At the DFT-r2SCAN level, a neutral aluminum vacancy (V_Al) in CrB-type HfAl (Al-rich) shows a formation energy E_f of 2.91 eV.
According to DFT-r2SCAN, a neutral Ba vacancy in Ba4Ir6O19 in I23 (Ba-rich) has a formation energy E_f of 8.61 eV.